Computed values

r2SCAN run on ZrSi2 in Cmcm finished: phonon-limited resistivity at room temperature along the most conductive direction (r2SCAN) = 12.50 μΩ-cm, resistivity ratio of the least conductive to the most conductive direction at the r2SCAN level = 2.79, phonon-limited resistivity at 77 K from the Ziman formula (r2SCAN) = 1.39 μΩ-cm, temperature coefficient of resistivity (TCR) due to electron-phonon scattering at room temperature, calculated with r2SCAN = 0.411 % per K, electron transport lifetime τtr at room temperature (Drude model, r2SCAN) = 20.5 fs, ħω_p (r²SCAN) = 3.74 eV